First-principles data

According to PBE, DyPtIn in P-62m has a mass per unit volume of 11.90 g/cc, an energy relative to the most stable decomposition products of -65 meV per atom and a density of states at the Fermi energy of 0.84 per eV per atom.
According to r²SCAN+U, orthorhombic AgF7V in Cmcm, no. 63 has a mass per unit volume of 3.32 g/cc.
At the PBEsol level, monoclinic Au3Rb5S4 in C2, no. 5 shows a mass per unit volume of 4.49 g/cc.
According to r²SCAN+rVV10, orthorhombic magnesium superoxide in Pna21, no. 33 has a mass per unit volume of 2.33 g/cc and an E_coh per atom of 3.57 eV per atom.